Simulation summary

crystal	space group	case	theory	vertical distance above the unrelaxed terrace plane [angstrom]	minimum Si-Co distance [angstrom]
Co	No. 225	Si impurity on the (111) surface, unreconstructed vicinal (332) surface, close-packed B-type steps (triangular microfacet), terrace width 11.3 Å, Si adatom in an fcc hollow site on the terrace, one per 7.3 Å of step length	DFT (PBEsol)	1.69	2.24